Hf2W3N5 (R-3m)
functional: optB88-vdW
density of states within about 0.2 eV of the Fermi energy: 0.493 states/eV per atom